Simulation summary

Mn1 Ru1 Sc4 (Pmmn); DFT (PBEsol); average DOS within approximately ±0.4 eV of the Fermi level: 1.199 states/eV per atom; spin polarization around the Fermi energy: -34.60 %; largest single-site spin moment (m_max): 2.604 Bohr magnetons
S1 Se2 Te1 V1 W1 (P3m1), on the lattice of WMoSSe2Te; rev-vdW-DF2; average DOS within approximately ±0.4 eV of the Fermi level: 0.391 states/eV per atom; spin polarization around the Fermi energy: -18.42 %; largest single-site spin moment (m_max): 0.861 Bohr magnetons